DFT results

Formula & System & Theory & Remark & Result \\
\hline
PH$_3$ adsorbed on a bare NiAl(110) slab & molecularly adsorbed at 1.08 per nm² & RPBE & - & shortest adsorbate–surface P–Ni distance 2.20 Å \\
PH$_2$/δ-Ni$_2$Si(100) (Ni-terminated, axes b < a < c) & - & rev-vdW-DF2 & - & shortest P-Ni distance (adsorbate P, surface Ni) 2.22 Å; shortest P-Si distance (adsorbate P, surface Si) 2.84 Å; d$_{max}$(P-H) within the adsorbate 1.43 Å \\
adsorbed PH$_3$ on clean Pnma NiSi(010), with b the shortest cell edge & molecularly adsorbed at 0.89 per nm² & r2SCAN+rVV10 & the thin slab distorts; the surface is metastable, as it has a lower form; at best metastable, as a reacted form is lower in r2SCAN+rVV10 & shortest adsorbate–surface P–Ni distance 2.18 Å; largest P-H bond length change upon adsorption -0.007 Å \\